| crystal | symmetry | theory | ε′(633 nm) | imaginary permittivity ε″ at 633 nm |
|---|---|---|---|---|
| intermetallic Y₂Ag₃Ga | Pmm2, no. 25 | DFT (r2SCAN) | -7.8 | 13 |
| Ca2AuGa12 | P4/mmm | DFT (r2SCAN) | 2.0 | 29 |
| yttrium aluminum tin silicide (Y₂Al₂SnSi) | Amm2, no. 38 | DFT (r2SCAN) | 4.6 | 23 |
| intermetallic Y₃Pt₂Sn₃ | Cmcm, no. 63 | DFT (r2SCAN) | 3.0 | 16 |